Computed values

crystal; space group; functional; volume [Å3/atom]
monoclinic titanium vanadium molybdenum selenide (TiVMoSe4); Cm; r2SCAN; 19